Compound	Space group	System	Theory	Remark	Surface formation energy [J m-2]
Y2Hf3N6	C2/m	(110) surface	DFT (r2SCAN)	-	1.27
Au4Ti3O8 (11-20) surface	R-3m	-	DFT (r2SCAN)	may be polar	0.85
Zr7C4O2N2 (0001) surface	P-3m1	-	DFT (r2SCAN)	-	0.03
Ca5Au2Tl4	Pbam	(710) surface	DFT (r2SCAN)	-	0.80
Cs4Mg3Cd3Te8	I222	(112) surface	r²SCAN+rVV10	-	0.40
ThCr2Si2-type SmCo2Si2 (105) surface	-	ISPIN = 1	DFT (r2SCAN)	-	1.93
Zr2TiNi2 (110) surface	Pnnm	ISPIN = 1	DFT (r2SCAN)	-	1.90
Ni3Ga2GeSi3 (0001) surface	P3m1	ISPIN = 1	DFT (r2SCAN)	-	0.89